Task: estimate the r²SCAN+rVV10 result for CHF3 adsorbed on bare hexagonal La2O3(0001) (coverage 0.83 per nm², intact).
Answer: deformation energy of the surface 0.02 eV, deformation energy of the adsorbate 0.01 eV, interaction energy of the deformed adsorbate and surface -0.42 eV, nonlocal dispersion term of the adsorption energy -0.17 eV, zero-point energy change on adsorption 0.02 eV and highest harmonic wavenumber of the adsorbate 3157 cm-1

Q: What does HSE06 give for the F_O-N_O associate in sinoite (Si2N2O) (charge +1, spin 1/2, about Cs symmetry, nucleus: Si with 4 N at 1.70 to 1.74 Å, 1.7 Å from the atom with the most spin, mean of 2 alike)?
A: The net spin on the atom (in its Voronoi cell) is 0.003 electrons, the net s spin on the atom (in its PAW sphere) is -0.004 electrons, the net p spin on the atom (in its PAW sphere) is -0.008 electrons and the net d spin on the atom (in its PAW sphere) is 0.007 electrons.

Q: What does RPBE give for N diffusion along the Σ9 (221)[1-10] symmetric tilt grain boundary in fcc Cu (remark: the same calculation in r2SCAN missed its lab check)?
A: The segregation energy from its most stable site in bulk Cu (negative if bound) is -0.39 eV.

Task: estimate the LC-ωPBE-D3(BJ)/SMD//B3LYP-D4 with no outer waters result for the aqueous equilibrium [Au(CH2N5)(H2O)] + CH2N5⁻ ⇌ [Au(CH2N5)2]⁻ + H2O (ligand, in any protonation state: 5-aminotetrazolate) (remark: the same calculation in ωB97M-V/SMD missed its lab check; the method's mean absolute error on like measurements is 10.4 log units).
Answer: log10 of the binding constant at 25 °C 13.7